am-Al2O3 with a surface OH concentration of 7.2 per nm², surface O atom (bonded to H and Al, and to Ge of the adsorbate; 0.1 Å below the adsorbate-free surface's top heavy atom) beside intact adsorbed GeCl4, surface coverage 0.90 nm⁻²
functional: r2SCAN+rVV10
remark: one small patch, and a learned potential made the glass; the surface is metastable, as it has a lower form; a bond of the surface opens
bond length d(O-H): 0.97 angstrom
bond length d(O-Al): 1.85 angstrom
length of the O-Ge bond to the adsorbed species: 2.00 angstrom

am-SiO2 with a surface OH concentration of 4.1 per nm², O atom (in a molecule with no bond to the surface; bonded to H and C; donating an H bond to O) of intact adsorbed acetylacetone (enol), surface coverage 0.69 nm⁻²
functional: r2SCAN+rVV10
remark: one small patch, and a learned potential made the glass; the surface is metastable, as it has a lower form
bond length d(O-H): 1.04 angstrom
bond length d(O-C): 1.32 angstrom
H···O distance of the donated hydrogen bond: 1.45 angstrom
height h above the top non-H atom of the adsorbate-free slab: -0.7 angstrom